First-principles data

* amorphous Nb2O5, reaction Nb-O + H2 → Nb-H + H-O of one molecule with one Nb-O bond, at the bond with the lowest transition state found: r²SCAN+rVV10 (remark: barely checked against measurements; a learned potential made the glass; probably about 0.2 eV too low, to judge by coupled cluster on molecules; the search is unsure in glasses with a metal; reducing the cations instead may be far more favourable; the attacked bond doesn't fully break) E_a (from the molecule's lowest state next to the bond) 0.67 eV